DFT results

## aqueous-phase [VOF2(HF)(H2O)2]+, dist. oct., spin mult. 1
B3LYP-D4/C-PCM with no outer waters results
length of the F–H bond to the most positive H atom: 0.941 Å
zero-point energy correction: 182.7 kJ/mol
coordination number of the V center: 6

## [MoOF4(HF)]⁰(aq), dist. oct., spin mult. 1
B3LYP-D4/C-PCM with no outer waters results
length of the F–H bond to the most positive H atom: 0.943 Å
zero-point energy correction: 60.6 kJ/mol
coordination number of the Mo center: 6